DFT results

Calculations on the etch step (*O)3Si(OH) + HF(g) + NH3(g) → (*O)2SiF(OH) + *OH + NH3(g) (HF breaking the Si-O back bond, with NH3 as the proton's relay) on amorphous SiO₂ (4.1 OH/nm²) (at a site where one Si atom starts bonded to O at 1.59, O at 1.61, O at 1.64, O at 1.65 Å, 1.45 nm² cell) with RPBE//r²SCAN+rVV10 (remark: r2SCAN+rVV10 missed its lab check on barriers; one patch of a glass that a learned potential made; one site of one small amorphous model; the surface is metastable, as it has a lower form) yield an activation energy from the adsorbed state of 1.10 eV, an energy of the transition state relative to the isolated reactants of -0.10 eV, an activation energy of the reverse reaction, measured from the adsorbed products of 1.54 eV and an E_a,overall (largest rise from any state to a later one, incl. desorption) of 1.10 eV.